DFT results

α-cristobalite SiO2(101) with 4.9 single silanols per nm², band of the Hf-Cl stretch of Cl bonded to Hf (one mode per cell) at the reacting site after the step O-HfCl3* + H2 → O-HfHCl2* + HCl (earlier: HfCl4 binds at O-H and loses Cl as HCl), 1.6 nm² cell
functional: GGA-PBEsol
remark: not checked against measurements; the product may have lower forms
infrared intensity (per cell, field normal to the surface): 39 km/mol